At the PET-OMAD-S (machine-learned potential) level, LuTi3H8 in Pm-3m shows a volume of 7.7 Å³ per atom.